tetragonal perovskite PbTiO<sub>3</sub>, -1.6% [001] uniaxial strain
functional: PBE
lowest zone-center optical phonon frequency (negative if imaginary): 95.69 cm⁻¹
mean high-frequency relative permittivity: 6.233
mean long-wavelength refractive index: 2.497
linear birefringence (e-ray index minus o-ray index): -0.076
measured: unstrained PbTiO3 (P4mm): electronic permittivity 6.25; unstrained PbTiO3 (tetragonal, P4mm): refractive index 2.75 (at 589 nm)

Ag<sub>2</sub>S in #63, (001)-plane biaxial strain: -1.5%
functional: PBEsol
lowest zone-center optical phonon frequency (negative if imaginary): 28.22 cm⁻¹

FeSe, nanosheet
functional: PET-OMAD-S (machine-learned potential)
lowest zone-center optical phonon frequency (negative if imaginary): 139.2 cm⁻¹

Sb2Te3 in R-3m, at 2 GPa
functional: PBE+D3
lowest zone-center optical phonon frequency (negative if imaginary): 57.66 cm⁻¹

GaScO<sub>3</sub> in #167, same cell size and shape as InScO<sub>3</sub>
functional: PBEsol
lowest zone-center optical phonon frequency (negative if imaginary): -65.09 cm⁻¹

AgCu<sub>5</sub>Sn<sub>2</sub> in #38
functional: SevenNet-l3i5 (machine-learned potential)
lowest zone-center optical phonon frequency (negative if imaginary): 42.90 cm⁻¹

anti-K2NiF4-type Ca<sub>4</sub>Sb<sub>2</sub>O
functional: LDA
lowest zone-center optical phonon frequency (negative if imaginary): 82.09 cm⁻¹

SrCaMg<sub>4</sub>Sb<sub>4</sub> in #10
functional: PET-OMat-S (machine-learned potential)
lowest zone-center optical phonon frequency (negative if imaginary): 60.55 cm⁻¹

MoSSe, nanosheet
functional: r2SCAN
lowest zone-center optical phonon frequency (negative if imaginary): 131.4 cm⁻¹

GeS, nanosheet, under an in-plane biaxial strain of +0.5%
functional: CHGNet 0.3.0 (machine-learned potential)
lowest zone-center optical phonon frequency (negative if imaginary): 44.54 cm⁻¹

NaKMnF4 in I4mm
functional: CHGNet 0.3.0+D3(BJ) (machine-learned potential)
lowest zone-center optical phonon frequency (negative if imaginary): -122.8 cm⁻¹

h-TiAl<sub>2</sub>
functional: PET-OMAD-S (machine-learned potential)
lowest zone-center optical phonon frequency (negative if imaginary): 213.6 cm⁻¹

WTiO<sub>4</sub> in #65
functional: PET-MAD-S 1.6 (machine-learned potential)
lowest zone-center optical phonon frequency (negative if imaginary): 107.7 cm⁻¹

ordered Ta<sub>0.5</sub>Nb<sub>0.5</sub>C in #166, under 3 GPa
functional: PET-OMat-S (machine-learned potential)
lowest zone-center optical phonon frequency (negative if imaginary): 97.97 cm⁻¹

VCr<sub>3</sub>N<sub>4</sub> in #47
functional: PET-OMat-S (machine-learned potential)
remark: not the ground state
lowest zone-center optical phonon frequency (negative if imaginary): -89.07 cm⁻¹

ordered InAs<sub>0.5</sub>Sb<sub>0.5</sub> in #156
functional: SevenNet-0 (machine-learned potential)
lowest zone-center optical phonon frequency (negative if imaginary): 41.42 cm⁻¹

KYBiTaO<sub>6</sub> in #99
functional: PET-OMat-S (machine-learned potential)
lowest zone-center optical phonon frequency (negative if imaginary): -110.9 cm⁻¹

TiZrO4 in P-4m2
functional: PBE
lowest zone-center optical phonon frequency (negative if imaginary): -141.9 cm⁻¹
mean high-frequency relative permittivity: 6.845
mean long-wavelength refractive index: 2.616
linear birefringence (e-ray index minus o-ray index): -0.349
measured: TiZrO4 (Pbcn): refractive index 2.2 (film, at 500 nm)

Cd<sub>2</sub>HgS<sub>2</sub>Se in #8
functional: r2SCAN
lowest zone-center optical phonon frequency (negative if imaginary): 28.99 cm⁻¹

PdNi<sub>3</sub>Si<sub>8</sub> in #65
functional: PET-OMat-S (machine-learned potential)
lowest zone-center optical phonon frequency (negative if imaginary): 56.21 cm⁻¹

Hg2SeTe in R3m
functional: LDA
lowest zone-center optical phonon frequency (negative if imaginary): 19.65 cm⁻¹

ordered Si<sub>0.5</sub>Ge<sub>0.5</sub> in #166, uniaxial strain ∥ [11-20]: +2%, transverse dimensions constant
functional: PET-OMat-S (machine-learned potential)
lowest zone-center optical phonon frequency (negative if imaginary): 77.76 cm⁻¹

ordered Sn<sub>0.5</sub>Si<sub>0.5</sub>C in #115, (110)-plane biaxial strain: +3%
functional: PBE
lowest zone-center optical phonon frequency (negative if imaginary): 229.5 cm⁻¹

PbWO5 in Pm
functional: MACE-MPA-0 (machine-learned potential)
lowest zone-center optical phonon frequency (negative if imaginary): 36.62 cm⁻¹

TiMoN<sub>2</sub> in #187
functional: r2SCAN
lowest zone-center optical phonon frequency (negative if imaginary): 239.2 cm⁻¹

InScO3 in R3c
functional: PBE
lowest zone-center optical phonon frequency (negative if imaginary): 134.3 cm⁻¹
mean high-frequency relative permittivity: 4.805

MgZnSe2 in R-3m
functional: PBE
lowest zone-center optical phonon frequency (negative if imaginary): 39.05 cm⁻¹

Ge<sub>3</sub>Hf<sub>3</sub>N<sub>8</sub> in #146
functional: PET-OMat-S (machine-learned potential)
lowest zone-center optical phonon frequency (negative if imaginary): 67.03 cm⁻¹

fluorite-type MgF<sub>2</sub>, -3% [110] uniaxial strain
functional: PET-OMAD-S (machine-learned potential)
lowest zone-center optical phonon frequency (negative if imaginary): 205.9 cm⁻¹

CoRuAl<sub>2</sub> in #123
functional: MACE-MPA-0 (machine-learned potential)
lowest zone-center optical phonon frequency (negative if imaginary): 165.1 cm⁻¹

TaSe<sub>2</sub> in #194
functional: PBE+D3(BJ)
lowest zone-center optical phonon frequency (negative if imaginary): 18.68 cm⁻¹

AgCuAl<sub>2</sub> in #10
functional: PBE
lowest zone-center optical phonon frequency (negative if imaginary): 96.45 cm⁻¹